Formula & System & Functional & Remark & Result \\
\hline
gaseous NbFCl2 & name: dichlorofluoroniobium & ωB97M-V//ωB97X-D3(BJ) & - & Nb 4d component of the MO hosting the attached electron after geometry relaxation of the anion 84 %; F 2p component of the MO hosting the attached electron after geometry relaxation of the anion 7 %; proportion of the added electron's orbital lying outside the occupied shells of the free atoms at the optimized anion geometry 5 %; rms radius of the added electron's orbital at the anion equilibrium geometry 1.3 Å \\
gaseous NbH3 & name: niobium trihydride & ωB97M-V//ωB97X-D3(BJ) & - & Nb 4d component of the MO hosting the attached electron after geometry relaxation of the anion 73 %; Nb 5s component of the MO hosting the attached electron after geometry relaxation of the anion 23 %; proportion of the added electron's orbital lying outside the occupied shells of the free atoms at the optimized anion geometry 4 %; rms radius of the added electron's orbital at the anion equilibrium geometry 1.7 Å \\
gaseous NbCl4 & name: niobium tetrachloride & ωB97M-V//ωB97X-D3(BJ) & - & Nb 4d component of the MO hosting the attached electron after geometry relaxation of the anion 70 %; Cl 3p component of the MO hosting the attached electron after geometry relaxation of the anion 24 %; proportion of the added electron's orbital lying outside the occupied shells of the free atoms at the optimized anion geometry 7 %; rms radius of the added electron's orbital at the anion equilibrium geometry 1.6 Å \\
gaseous Nb(SiH3)Cl4 & name: tetrachloro(silyl)niobium & ωB97M-V//ωB97X-D3(BJ) & - & Nb 4d component of the MO hosting the attached electron after geometry relaxation of the anion 73 %; Cl 3p component of the MO hosting the attached electron after geometry relaxation of the anion 21 %; proportion of the added electron's orbital lying outside the occupied shells of the free atoms at the optimized anion geometry 5 %; rms radius of the added electron's orbital at the anion equilibrium geometry 1.6 Å \\
gaseous NbBr2 & name: niobium dibromide & ωB97M-V//ωB97X-D3(BJ) & a ground state's spin is unsure & Nb 4d component of the MO hosting the attached electron after geometry relaxation of the anion 80 %; Br 4p component of the MO hosting the attached electron after geometry relaxation of the anion 16 %; proportion of the added electron's orbital lying outside the occupied shells of the free atoms at the optimized anion geometry 4 %; rms radius of the added electron's orbital at the anion equilibrium geometry 1.6 Å \\
gaseous NbCl5 & name: niobium pentachloride & ωB97M-V//ωB97X-D3(BJ) & - & Nb 4d component of the MO hosting the attached electron after geometry relaxation of the anion 66 %; Cl 3p component of the MO hosting the attached electron after geometry relaxation of the anion 27 %; proportion of the added electron's orbital lying outside the occupied shells of the free atoms at the optimized anion geometry 6 %; rms radius of the added electron's orbital at the anion equilibrium geometry 1.6 Å \\
gaseous NbCl4(SMe) & name: tetrachloro(methanethiolato)niobium & ωB97M-V//ωB97X-D3(BJ) & - & Nb 4d component of the MO hosting the attached electron after geometry relaxation of the anion 70 %; Cl 3p component of the MO hosting the attached electron after geometry relaxation of the anion 21 %; proportion of the added electron's orbital lying outside the occupied shells of the free atoms at the optimized anion geometry 6 %; rms radius of the added electron's orbital at the anion equilibrium geometry 1.7 Å \\
gaseous NbS2 & name: niobium disulfide & ωB97M-V//ωB97X-D3(BJ) & - & Nb 4d component of the MO hosting the attached electron after geometry relaxation of the anion 77 %; S 3p component of the MO hosting the attached electron after geometry relaxation of the anion 16 %; proportion of the added electron's orbital lying outside the occupied shells of the free atoms at the optimized anion geometry 8 %; rms radius of the added electron's orbital at the anion equilibrium geometry 1.6 Å \\
gaseous Nb(NtBu)F & name: (tert-butylimido)fluoroniobium & ωB97M-V//ωB97X-D3(BJ) & a ground state's spin is unsure & Nb 4d component of the MO hosting the attached electron after geometry relaxation of the anion 71 %; Nb 5s component of the MO hosting the attached electron after geometry relaxation of the anion 20 %; proportion of the added electron's orbital lying outside the occupied shells of the free atoms at the optimized anion geometry 6 %; rms radius of the added electron's orbital at the anion equilibrium geometry 1.6 Å \\
gaseous Nb(O)H3 & name: trihydridooxoniobium & ωB97M-V//ωB97X-D3(BJ) & - & Nb 4d component of the MO hosting the attached electron after geometry relaxation of the anion 84 %; H 1s component of the MO hosting the attached electron after geometry relaxation of the anion 7 %; proportion of the added electron's orbital lying outside the occupied shells of the free atoms at the optimized anion geometry 4 %; rms radius of the added electron's orbital at the anion equilibrium geometry 1.5 Å \\